- isolated W adatom on Cu(111) with 25% Sn in the top layer: RPBE (remark: the same calculation in r2SCAN+rVV10 missed its lab check on metal adatoms; the adatom is metastable, as it's lower once it enters or rearranges the surface; functionals disagree on its spin; the added element's arrangement is assumed) energy of adsorption from the free atom (negative for stable adsorption) -3.139 eV